When a 2D sheet of ZrSn2S2Se4 (space group Cm, No. 8) (1 monolayer) is calculated with rVV10, the formation enthalpy is -0.59 eV/atom. We ran revTPSS on InAsS3 (space group Immm, No. 71) (remark: doubtful: it includes the strain energy of another functional's geometry) and found that its formation enthalpy is -0.02 eV/atom. When Th4Cu3AgAs4O4 (space group I-42m) is calculated with MACE-MPA-0 (machine-learned potential), the formation enthalpy is -1.98 eV/atom. When Ta4MoRuC2N4 (space group Cm, No. 8) is calculated with DFT (r2SCAN), the formation enthalpy is -0.56 eV/atom. We ran DFT (PBEsol) on CuPd6AuSn4 (space group P-3m1, No. 164) and found that its formation enthalpy is -0.43 eV/atom. We ran DFT (PBEsol) on HgZn2STeSe (space group Cm, No. 8) and found that its formation enthalpy is -0.42 eV/atom. When WTaMoRu5 (space group Cm, No. 8) is calculated with PET-OMat-S (machine-learned potential), the formation enthalpy is -0.08 eV/atom. We ran PET-OMAD-S (machine-learned potential) on TaAu2Cu (space group P4mm, No. 99) and found that its formation enthalpy is -0.04 eV/atom. We ran optB88-vdW on VIr2 (space group I4_1/amd, No. 141) (remark: doubtful: it includes the strain energy of another functional's geometry) and found that its formation enthalpy is -0.49 eV/atom. We ran hybrid DFT (HSE06) on Sr2GeAsSb (space group P-1, No. 2) (remark: doubtful: it includes the strain energy of another functional's geometry) and found that its formation enthalpy is -0.83 eV/atom. When a 2D sheet of In3SeF7 (space group P3m1, No. 156) (1 monolayer) is calculated with DFT-LDA (remark: doubtful: it includes the strain energy of another functional's geometry), the formation enthalpy is -2.23 eV/atom. When Sr2Ag (space group C2/m, No. 12) is calculated with DFT (r2SCAN), the formation enthalpy is -0.20 eV/atom. When Hf2PdCu (space group P4/mmm, No. 123) is calculated with DFT (r2SCAN), the formation enthalpy is -0.36 eV/atom. When SnPt2STe4Se (space group Cm, No. 8) is calculated with r2SCAN+D3(BJ), the formation enthalpy is -0.35 eV/atom. When La3RhIn4 (space group Im-3m, No. 229) is calculated with DFT (PBEsol), the formation enthalpy is -0.20 eV/atom. When YCuO3 (space group Pnma, No. 62) is calculated with MACE-MPA-0 (machine-learned potential), the formation enthalpy is -2.17 eV/atom. When Ru2Ni3Si5 (space group Cmmm) is calculated with DFT (r2SCAN), the formation enthalpy is -0.38 eV/atom. We ran hybrid DFT (HSE06) on Ag2InSbSe4 (space group Aem2) and found that its formation enthalpy is -0.33 eV/atom. When Pd3AuP8 (space group R-3) is calculated with DFT (r2SCAN), the formation enthalpy is -0.32 eV/atom. When Pd6AgAl2 (space group Fmmm, No. 69) is calculated with SCAN+rVV10, the formation enthalpy is -0.60 eV/atom. When Fe13CoIr2 (space group P4/mmm, No. 123) is calculated with r2SCAN+rVV10, the formation enthalpy is -0.12 eV/atom. We ran OFR2 on YRuZn2 (space group I4/mmm) (remark: doubtful: it includes the strain energy of another functional's geometry) and found that its formation enthalpy is -0.27 eV/atom. When CsRbBr2F12 (space group R-3m, No. 166) is calculated with hybrid DFT (HSE06), the formation enthalpy is -1.46 eV/atom. We ran r2SCAN+rVV10 on Pt2NiCu3 (space group I41/amd) and found that its formation enthalpy is -0.09 eV/atom.